Simulation summary

| Formula | Symmetry | Case | Theory | Binding energy of one added B atom [eV] | Volume that one added B atom takes up [Å³] | Change of the cell's net moment with one B atom added [μB] |
|---|---|---|---|---|---|---|
| tetragonal WSi₂ | I4/mmm, No. 139 | B interstitial (Bᵢ) | r²SCAN | -3.05 | 7.7 | 0.00 |
| MoTi₄C₄ | I4/m, No. 87 | B interstitial (Bᵢ) | r²SCAN | 1.41 | 3.9 | 0.00 |